[PET-MAD corrected by r²SCAN, by classical dynamics] Pb2HgCdF8 in P4/mmm, element: F, temperature: 800, vacancies: 0: log₁₀ of the MD-simulated 800 K F self-diffusivity D* (defect-free lattice, DFT-corrected machine-learning potential, may be an upper limit) = -4.90 cm²/s, log₁₀ of the 800 K F ionic conductivity σ (defect-free lattice, may be an upper limit) = 0.41 log₁₀ of S/cm, E_a for F diffusion (perfect lattice, DFT-corrected MLIP-MD) = 0.27 eV
[PET-MAD corrected by r²SCAN, by classical dynamics] BaPb₃ZnF₁₀ in Cm, monoclinic, element: F, temperature: 800, vacancies: 0: log₁₀ of the MD-simulated 800 K F self-diffusivity D* (defect-free lattice, DFT-corrected machine-learning potential, may be an upper limit) = -5.61 cm²/s, log₁₀ of the 800 K F ionic conductivity σ (defect-free lattice, may be an upper limit) = -0.35 log₁₀ of S/cm, E_a for F diffusion (perfect lattice, DFT-corrected MLIP-MD) = 0.56 eV
[PET-MAD corrected by r²SCAN, by classical dynamics] PbCdF4 in P4/mmm, element: F, temperature: 800, vacancies: 0: log₁₀ of the MD-simulated 800 K F self-diffusivity D* (defect-free lattice, DFT-corrected machine-learning potential, may be an upper limit) = -5.01 cm²/s, log₁₀ of the 800 K F ionic conductivity σ (defect-free lattice, may be an upper limit) = 0.18 log₁₀ of S/cm, E_a for F diffusion (perfect lattice, DFT-corrected MLIP-MD) = 0.27 eV
[PET-MAD corrected by r²SCAN, by classical dynamics] SrHg₂F₆ in Immm, orthorhombic, element: F, temperature: 800, vacancies: 0: log₁₀ of the MD-simulated 800 K F self-diffusivity D* (defect-free lattice, DFT-corrected machine-learning potential, may be an upper limit) = -5.34 cm²/s, log₁₀ of the 800 K F ionic conductivity σ (defect-free lattice, may be an upper limit) = -0.01 log₁₀ of S/cm